Q: What does r²SCAN give for a Ga atom (neighbours O at 1.81, 1.86, 1.87 and 1.89 Å; nearest metal Ga at 2.89 Å; 4.01 Å from the defect) at an O vacancy (charge +1; the missing O was bonded to 3 Ga; nearest metals Ga at 1.2 Å, Ga at 1.8 Å, Ga at 3.3 Å, Ga at 3.6 Å and Ga at 3.6 Å) in amorphous In-Ga oxide (In:Ga = 1:5) (remark: a learned potential made the glass; this form is never the stable one in HSE06)?
A: The s-projected atomic spin population (PAW sphere) is 0.021 electrons, the p-projected spin density integrated over the atomic PAW sphere is 0.018 electrons and the d-projected spin population within the atomic PAW sphere is 0.001 electrons.

Q: What does r²SCAN give for an In atom (neighbours O at 2.07, 2.09, 2.12 and 2.23 Å; nearest metal Ga at 2.87 Å; 1.93 Å from the defect) at an O vacancy (charge +1; the missing O was bonded to 1 In, 2 Ga and 1 Zn; nearest metals Ga at 1.8 Å, In at 1.9 Å, Ga at 2.1 Å, Zn at 2.5 Å and Zn at 3.5 Å) in amorphous 1:2:1 indium-gallium-zinc oxide (remark: a learned potential made the glass; this form is never the stable one in HSE06)?
A: The s-projected atomic spin population (PAW sphere) is 0.039 electrons, the p-projected spin density integrated over the atomic PAW sphere is 0.066 electrons and the d-projected spin population within the atomic PAW sphere is 0.016 electrons.

Q: What does r²SCAN give for an O atom (neighbours In at 2.04 Å (which has 4 O), In at 2.11 Å (6 O), In at 2.15 Å (5 O); 3.33 Å from the defect) at an O vacancy (charge +1; the missing O was bonded to 4 In; nearest metals In at 2.0 Å, In at 2.3 Å, In at 2.6 Å, In at 3.4 Å and In at 3.9 Å) in amorphous In-Ga oxide (In:Ga = 3:1) (remark: a learned potential made the glass; it may ionize in a larger cell; this form is never the stable one in HSE06)?
A: The s-projected atomic spin population (PAW sphere) is 0.004 electrons and the p-projected spin density integrated over the atomic PAW sphere is 0.049 electrons.

Task: estimate the HSE06 on r²SCAN geometries result for a Zn atom (neighbours O at 1.88, 1.92 and 1.92 Å; nearest metal Zn at 3.05 Å; 2.42 Å from the defect) at an O vacancy (charge +1; the missing O was bonded to 1 In and 3 Zn; nearest metals In at 2.2 Å, Zn at 2.4 Å, Zn at 2.5 Å, Zn at 2.6 Å and Zn at 3.3 Å) in amorphous InZnO_x (In/Zn = 1/2) (remark: a learned potential made the glass; the structure isn't a minimum in HSE06; it may ionize in a larger cell; this form is never the stable one in HSE06).
Answer: s-projected atomic spin population (PAW sphere) 0.004 electrons, p-projected spin density integrated over the atomic PAW sphere 0.009 electrons and d-projected spin population within the atomic PAW sphere 0.006 electrons

Q: What does r²SCAN give for an O atom (neighbours Ga at 1.85 Å (which has 4 O), Zn at 2.02 Å (4 O), Zn at 2.05 Å (4 O), Zn at 2.15 Å (5 O); 2.3 Å from the defect) at interstitial H (charge 0; as H on metal; nearest metals Zn at 1.8 Å, Zn at 1.9 Å, Ga at 2.5 Å, Ga at 3.2 Å and Zn at 3.5 Å) in amorphous GaZnO_x (Ga/Zn = 1/1) (remark: a learned potential made the glass; the structure isn't a minimum in HSE06; this form is never the stable one in HSE06)?
A: The s-projected atomic spin population (PAW sphere) is 0.006 electrons and the p-projected spin density integrated over the atomic PAW sphere is 0.155 electrons.

Q: What does r²SCAN give for an O atom (neighbours Ga at 1.80 Å (which has 4 O), Zn at 1.92 Å (4 O), Zn at 1.97 Å (5 O); H at 2.25 Å; 2.24 Å from the defect) at an O vacancy holding two H (charge +1; as two H on metals; the missing O was bonded to 2 Ga and 2 Zn; nearest metals Ga at 2.2 Å, Zn at 2.4 Å, Ga at 2.4 Å, Zn at 2.6 Å and Ga at 3.6 Å) in amorphous GaZnO_x (Ga/Zn = 2/1) (remark: a learned potential made the glass; this form is never the stable one in HSE06)?
A: The s-projected atomic spin population (PAW sphere) is 0.005 electrons and the p-projected spin density integrated over the atomic PAW sphere is 0.097 electrons.

Q: What does r²SCAN give for an H atom (neighbours Zn at 1.71 Å (which has 3 O), In at 1.91 Å (4 O); nearest O at 2.50 and 2.57 Å) at an O vacancy holding one H (charge 0; as H on metal; the missing O was bonded to 3 In and 1 Zn; nearest metals In at 2.1 Å, Zn at 2.3 Å, In at 2.5 Å, In at 2.8 Å and Ga at 3.0 Å) in amorphous InGaZnO4 (remark: a learned potential made the glass; this form is never the stable one in HSE06)?
A: The s-projected atomic spin population (PAW sphere) is 0.001 electrons.

Q: What does HSE06 on r²SCAN geometries give for a Ga atom (neighbours O at 1.81, 1.83 and 1.88 Å; nearest metal Zn at 2.88 Å; 1.75 Å from the defect) with the most spin in its sphere at an O vacancy holding one H (charge 0; as H on metal; the missing O was bonded to 1 In, 1 Ga and 1 Zn; nearest metals Ga at 1.7 Å, In at 1.8 Å, Zn at 2.1 Å, Ga at 3.5 Å and Zn at 3.6 Å) in amorphous 1:4:1 indium-gallium-zinc oxide (remark: a learned potential made the glass; it may ionize in a larger cell; this form is never the stable one in HSE06)?
A: The s-projected atomic spin population (PAW sphere) is 0.060 electrons, the p-projected spin density integrated over the atomic PAW sphere is 0.076 electrons and the d-projected spin population within the atomic PAW sphere is 0.011 electrons.